Simulation summary

crystal & system & theory & remark & energy relative to the polar orthorhombic Pca2_1 phase [meV per formula unit] \\
\hline
monoclinic P21/c phase of ZrO2 with 1.56% of the O atoms removed for charge compensation and 6.25% of the cations replaced by Al, layer by layer, in adjacent cation planes normal to the b axis of the ferroelectric phase & stress-free, Zr30Al2O63 cell & r²SCAN & not checked against measurements & -46.0 \\
(Al, V) co-doped monoclinic HfO2 (P21/c) with 3.12% Al and 3.12% V on the cation sites & stress-free, one quasi-random Hf30AlVO64 cell & r²SCAN & not checked against measurements & -61.8 \\
(Ca, Ta) co-doped monoclinic Hf0.5Zr0.5O2 (P21/c) with 3.12% Ca and 6.25% Ta on the cation sites & stress-free, one quasi-random Zr15Hf14Ta2CaO64 cell & r²SCAN & not checked against measurements & -52.8 \\
Al-doped m-Hf0.75Zr0.25O2 (P21/c), 6.25 cat% Al, with 1.56% compensating O vacancies & stress-free, one quasi-random Hf23Zr7Al2O63 cell & DFT-LDA & not checked against measurements & -42.7 \\
Sr-Ta co-doped Pbcn HfO2 (6.25 cat.% Sr, 12.5 cat.% Ta) & stress-free, one quasi-random Hf26Ta4Sr2O64 cell & r²SCAN & not checked against measurements & -14.1 \\
antipolar Pbca-HfO2 with 3.12% of the host cations replaced by magnesium and 6.25% by tantalum & stress-free, one quasi-random Hf29Ta2MgO64 cell & r2SCAN+rVV10 & not checked against measurements & -18.8 \\
antipolar Pbca-HfO2 with 12.5% of the host cations replaced by aluminum and 6.25% by molybdenum & stress-free, one quasi-random Hf26Al4Mo2O64 cell & GGA-PBEsol & not checked against measurements & 20.2 \\
tetragonal (P42/nmc) Hf0.5Zr0.5O2:Tm with Tm at a cation-site fraction of 18.8% and compensating V_O at an O-site fraction of 4.69% & stress-free, one quasi-random Hf13Zr13Tm6O61 cell & GGA-PBEsol & the same calculation in r2SCAN+rVV10 missed its lab check; the polar phase is strongly distorted; nearer to cubic than to tetragonal & -46.4 \\